DFT results

With DD-r2SCAN, we obtain for In on Hf's site next to a vacancy of O in monoclinic HfO2 (P21/c) (on the O site with 3 Hf neighbours at a mean 2.08 Å, net spin 0 μB at charge +1 and 1 μB at charge 0) (remark: one charge is never the lowest (negative U); such values missed their lab check) an E_rel (q = +1, from the q = 0 geometry) of 1.46 eV, a dimensionless Huang–Rhys coupling constant S for the defect relaxing in charge state +1 from its charge 0 geometry of 54, an effective phonon frequency ħΩ for charge state +1 in the +1/0 configuration coordinate diagram of 23 meV, an E_rel (q = 0, from the q = +1 geometry) of 1.42 eV, a dimensionless Huang–Rhys coupling constant S for the defect relaxing in charge state 0 from its charge +1 geometry of 53 and an effective phonon frequency ħΩ for charge state 0 in the +1/0 configuration coordinate diagram of 23 meV. Calculations on Se replacing N in β-trisilicon tetranitride (N site, CN = 3 (Si), d_avg = 1.73 Å, M = 0 μB (q = +1), 1 μB (q = 0), metastable at q = +1) with HISS (remark: one charge is never the lowest (negative U); from an extrapolated curve; such values missed their lab check) yield an E_rel (q = 0, from the q = +1 geometry) of 2.21 eV. Calculations on As on Si's site next to interstitial H in α-quartz SiO2 (P3221) (net spin 1 μB at charge -1 and 0 μB at charge -2, in a metastable form at charge -2) with DD-r2SCAN (remark: it has rearranged away from the named sites; one charge is never the lowest (negative U); the pair isn't bound at some charges; such values missed their lab check) yield an E_rel (q = -1, from the q = -2 geometry) of 1.28 eV, a dimensionless Huang–Rhys coupling constant S for the defect relaxing in charge state -1 from its charge -2 geometry of 52, an effective phonon frequency ħΩ for charge state -1 in the -1/-2 configuration coordinate diagram of 19 meV, an E_rel (q = -2, from the q = -1 geometry) of 1.39 eV, a dimensionless Huang–Rhys coupling constant S for the defect relaxing in charge state -2 from its charge -1 geometry of 52 and an effective phonon frequency ħΩ for charge state -2 in the -1/-2 configuration coordinate diagram of 21 meV. With DD-r2SCAN, we obtain for a vacancy in elemental silicon (spin-polarized, total moment 0 μB at charge state 0 and 1 μB at charge state -1) (remark: the spin is unsure; a lower electronic state was found; such values missed their lab check) an E_rel (q = 0, from the q = -1 geometry) of 0.15 eV, a dimensionless Huang–Rhys coupling constant S for the defect relaxing in charge state 0 from its charge -1 geometry of 11, an effective phonon frequency ħΩ for charge state 0 in the 0/-1 configuration coordinate diagram of 13 meV, an E_rel (q = -1, from the q = 0 geometry) of 0.20 eV, a dimensionless Huang–Rhys coupling constant S for the defect relaxing in charge state -1 from its charge 0 geometry of 13 and an effective phonon frequency ħΩ for charge state -1 in the 0/-1 configuration coordinate diagram of 16 meV.